Simulation summary

When tetragonal Tl2SeI2Br4 (I4/m) is calculated with HSE06, the theoretical band gap is 2.01 eV.
When tetragonal SrHfO3 (P4/mbm) is calculated with r²SCAN, the volume is 13.7 Å³/atom.
We ran r²SCAN on trigonal LiCdRuF6 (P-31c) and found that its magnetisation is 0.10 T.
We ran r²SCAN on orthorhombic Ce4RuPt3 (Pmm2) and found that its states at Fermi level with spin-orbit coupling is 1.60 per eV per atom.
When monoclinic K2(SH)(SeH) (Pm) is calculated with r²SCAN, the theoretical band gap is 3.54 eV.
When monoclinic Ba2Ag6AuZn (C2/m) is calculated with r²SCAN, the plasma frequency is 3.48 eV, the rms Fermi velocity is 5.04 ×10⁵ m/s, the resistivity times mean free path is 22.2 ×10⁻¹⁶ Ω m², the lowest plasma frequency is 2.31 eV, the highest plasma frequency is 4.07 eV and the resistivity times mean free path along best axis is 16.1 ×10⁻¹⁶ Ω m².
We ran r2SCAN+U on rhombohedral Gd6NpO12 (R-3) and found that its sizes of spin moments (with spin-orbit coupling, Gd) is 6.81 μB, its sizes of spin moments (with spin-orbit coupling, Np) is 0.98 μB and its net spin moment (with spin-orbit coupling) is 0.94 μB per formula unit.
When Rb2Ni3Se4 (Fmmm) is calculated with r2SCAN+rVV10 shifted to the HSE06 gap, the theoretical onset above band gap is 0.46 eV, the onset of direct absorption at 10 per μm is 2.55 eV, the direct absorption at 589 nm is 0.30 per μm and the efficiency of an ideal solar cell 0.5 μm thick by direct absorption is 14.6 %.
When rhombohedral AgSn3Se6 (R3) is calculated with r2SCAN+rVV10, the theoretical band gap is 0.00 eV.
When tetragonal NbPt6Al (P4/mmm) is calculated with r²SCAN, the permittivity at 633 nm (ε1) is 14 and the permittivity at 633 nm (ε2) is 33.
We ran r²SCAN on tetragonal Sr2Cu4InGe3 (P-4m2) and found that its interband ε2 (3 eV) is 8.6 and its interband ε2 (5 eV) is 7.0.
We ran HSE06 on BaV2Cl6 (P-31m) and found that its theoretical band gap is 4.14 eV.
We ran r²SCAN on cubic PtSbP (P213) and found that its distance to the next valence band is 0.66 eV.
We ran r2SCAN+U+rVV10 on tetragonal SrCoCl4 (I41/a) and found that its electrons per atom (filled shells, Co 3d) is 7.2, its band centre from the valence band top (filled shells, Co 3d) is -2.76 eV, its electrons per atom (filled shells, Cl 3p) is 5.7 and its band centre from the valence band top (filled shells, Cl 3p) is -1.64 eV.
When PuSnBr5 (P21/m) is calculated with r2SCAN+rVV10, the magnetisation is 0.26 T.
We ran HSE06 on YbBiBr6 (R3) and found that its sizes of the largest moments within atomic spheres (Yb) is 0.98 μB.
When orthorhombic VBr2Cl (Cmcm) is calculated with r2SCAN+U+rVV10, the electron mass (along a) is 5.7 m_e, the electron mass (along b) is 6.8 m_e and the electron mass (along c) is 15 m_e.
We ran r2SCAN shifted to the HSE06 gap on rhombohedral In6PoO12 (R-3) and found that its theoretical onset above band gap is 0.49 eV, its onset of direct absorption at 10 per μm is 3.13 eV, its direct absorption at 589 nm is 0.27 per μm and its efficiency of an ideal solar cell 0.5 μm thick by direct absorption is 13.6 %.
We ran r²SCAN on monoclinic K2Rh2GeO6 (C2/m) and found that its distance to the next valence band is 0.00 eV.
We ran r2SCAN+rVV10 on monoclinic CsTlNbBr6 (C2/c) and found that its volume is 37.3 Å³/atom.
We ran r²SCAN on hexagonal TmPt2Sn (P63/mmc) and found that its interband ε2 (0.5 eV) is 41, its interband ε2 (0.75 eV) is 19, its interband ε2 (1 eV) is 28, its interband ε2 (1.25 eV) is 33, its interband ε2 (1.5 eV) is 16 and its interband ε2 (2 eV) is 12.
We ran r2SCAN shifted to the HSE06 gap on tetragonal Cu2S (P43212) and found that its theoretical onset above band gap is 0.19 eV, its onset of direct absorption at 10 per μm is 2.61 eV, its direct absorption at 589 nm is 3.6 per μm and its efficiency of an ideal solar cell 0.5 μm thick by direct absorption is 21.4 %.
When cubic MgRuIrSi (F-43m) is calculated with r²SCAN, the states at the Fermi level is 0.30 per eV per atom.
When tetragonal CuInTeO6 (P42nm) is calculated with r²SCAN, the energy above hull is 61 meV/atom, the cohesive energy is 3.97 eV/atom, the density is 6.54 g/cm³ and the formation energy with spin-orbit coupling is -1.120 eV/atom.
When monoclinic Mg2Ni2Ge3 (C2/m) is calculated with r²SCAN, the quadrupole coupling size (Ni) is 7.30 MHz and the highest NQR line (Ni) is 4.09 MHz.
When orthorhombic CaPdAu (Imma) is calculated with r²SCAN, the states at the Fermi level is 0.29 per eV per atom.
We ran r2SCAN+rVV10 on tetragonal Sr2CaInO (P4/mmm) and found that its volume is 26.1 Å³/atom.
When C5H7Br3N2 (P21/c) is calculated with r2SCAN+rVV10, the electron mass (at 19° from [101]) is 4.1 m_e, the electron mass (along b) is 6.7 m_e and the electron mass (at 28° from a) is 7.9 m_e.
When Ca5Y3S8 (R-3m) is calculated with r²SCAN, the width of hyperbolic range is 0.00 eV and the mean interband ε2 from 800 to 2500 nm is 2.6.
We ran r²SCAN on tetragonal Hf2MnB2 (P4/mbm) and found that its states at the Fermi level per eV per atom of its element (Hf 5d) is 0.21, its states at the Fermi level per eV per atom of its element (Mn 3d) is 0.67 and its states at the Fermi level per eV per atom of its element (B 2p) is 0.12.
When hexagonal CsCeSeS (P-6m2) is calculated with r2SCAN+rVV10, the field gradient Vzz (Se) is 0.88 ×10²¹ V/m², the field gradient's asymmetry (Se) is 0.00, the field gradient Vzz (S) is 0.066 ×10²¹ V/m², the field gradient's asymmetry (S) is 0.00, the quadrupole coupling size (S) is 0.111 MHz and the highest NQR line (S) is 0.056 MHz.
When hexagonal Hf2PdAl3 (P63/mmc) is calculated with r²SCAN, the theoretical band gap with spin-orbit coupling is 0.00 eV.